Calculated properties

formula  symmetry  functional  result
TmPdAs  Pnma  r2SCAN meta-GGA  bulk modulus 121 GPa
CsAgMnSe2  I-4m2  r²SCAN+rVV10  electron density of states mass 0.28 m_e; effective density of conduction states at 300 K 3.7e+18 per cm³; distance to the next conduction band of its spin 0.39 eV; hole mass 1.5 m_e; hole density of states mass 5.2 m_e; effective density of valence states at 300 K 2.9e+20 per cm³
NH4AuWSe4  I-4  r²SCAN+rVV10  distance to the next valence band 0.23 eV
LiCoSe2  P-3m1  r²SCAN shifted to the HSE06 gap  calculated onset above band gap 0.64 eV; onset of direct absorption at 10 per μm 1.86 eV; direct absorption at 589 nm 38 per μm; efficiency of an ideal solar cell 0.5 μm thick by direct absorption 15.4 %
Pd3Te2Se2  C2/m  r2SCAN meta-GGA  unscreened plasma energy of free electrons 3.39 eV; least unscreened plasma energy over polarisations 2.68 eV; lowest plasmon 17.84 eV; plasmonic quality −ε1/ε2 at 633 nm 0.85; sunlight absorbed by an opaque piece 30 %; daylight through a 10 nm film 29 %
AgCu3Se3  R-3  r2SCAN meta-GGA  interband ε2 (3 eV) 4.1; interband ε2 (5 eV) 6.8
SrNiRhGa2  I-4m2  r2SCAN meta-GGA  electrons per atom (filled shells, Ga 4p) 2.4; band centre from the Fermi level (filled shells, Ga 4p) -2.58 eV
Ca2MgPd3Sn4  P-4m2  r2SCAN meta-GGA  plasma frequency 5.15 eV; rms Fermi velocity 7.17 ×10⁵ m/s; resistivity times mean free path 13.7 ×10⁻¹⁶ Ω m²; lowest plasma frequency 4.47 eV; highest plasma frequency 5.46 eV; resistivity times mean free path along best axis 11.9 ×10⁻¹⁶ Ω m²